Calculated properties

When SrCrN2 (Cmce) is calculated with r2SCAN meta-GGA, the density ρ is 4.77 g cm⁻³. When BaPdPuS3 (P21/m) is calculated with r2SCAN meta-GGA, the density ρ is 6.85 g cm⁻³. When C3N (Cmmm) is calculated with r2SCAN+rVV10, the density ρ is 1.68 g cm⁻³. When monoclinic Au₄Pd (C2/m, no. 12) is calculated with r2SCAN meta-GGA (remark: elastically unstable), the density ρ is 17.4 g cm⁻³. When orthorhombic ReGd₃O₇ (Cmcm, no. 63) is calculated with r2SCAN meta-GGA, the density ρ is 8.79 g cm⁻³. We ran r2SCAN meta-GGA on orthorhombic Sm₃NS₃ (Pnma, no. 62) (remark: 4f levels left out) and found that its density ρ is 5.96 g cm⁻³. When tetragonal AlCuSrGe₂ (I4̄m2, no. 119) is calculated with r2SCAN meta-GGA, the density ρ is 5.47 g cm⁻³. We ran r2SCAN meta-GGA on Cs3SrAg2(SCN)7 (I-42m) and found that its density ρ is 2.96 g cm⁻³. We ran r2SCAN meta-GGA on tetragonal AuCu₃Pd₂ (P4/mmm, no. 123) (remark: elastically unstable) and found that its density ρ is 12.2 g cm⁻³. We ran r2SCAN meta-GGA on tetragonal Ni₂Fe₅ (I4/mmm, no. 139) (remark: elastically unstable) and found that its density ρ is 8.21 g cm⁻³. We ran r2SCAN meta-GGA on Sc8Ga2Al (Immm) and found that its density ρ is 3.67 g cm⁻³. When monoclinic Zn₃Ir₂Ti₄ (C2/m, no. 12) is calculated with r2SCAN meta-GGA (remark: elastically unstable), the density ρ is 9.19 g cm⁻³. When tetragonal Ga₂InZr (P4/mmm, no. 123) is calculated with r2SCAN meta-GGA (remark: elastically unstable), the density ρ is 7.59 g cm⁻³. We ran r2SCAN meta-GGA on monoclinic BiP₂O₇ (P2₁/c, no. 14) and found that its density ρ is 4.31 g cm⁻³. When tetragonal Sn₂Ni₂Pr (I4/mmm, no. 139) is calculated with r2SCAN meta-GGA, the density ρ is 8.07 g cm⁻³. We ran r2SCAN meta-GGA on monoclinic Zr₂CrIn₂S₆ (C2/m, no. 12) and found that its density ρ is 4.17 g cm⁻³.